First-principles data

Calculations on the recoil ejection of Cl from the surface of initially bare monoclinic HfO2(-111), then modified (O replaced by 2 Cl: 0.8 per nm²) (kick along the outward normal to the Cl atom, which has 2 Cl-Hf bonds to the surface and lies 0.20 Å below the highest atom, 1.31 nm² cell at 0 K) with r²SCAN molecular dynamics (remark: not checked against measurements) yield an outward kinetic energy left to the Cl once it has escaped (estimated after a recoil of 8.265 eV) of 1.99 eV.
Calculations on the recoil ejection of Cl from the surface of Si(100)-(2×1), with one H on each dimer atom, then modified (H replaced by Cl: 0.8 per nm²) (kick along the outward normal to the Cl atom, which has 1 Cl-Si bond to the surface and is outermost, 1.18 nm² cell at 0 K) with r²SCAN molecular dynamics (remark: not checked against measurements) yield an outward kinetic energy left to the Cl once it has escaped (estimated after a recoil of 5.013 eV) of 0.13 eV and an outward kinetic energy left to the Cl once it has escaped (estimated after a recoil of 6.093 eV) of 1.44 eV.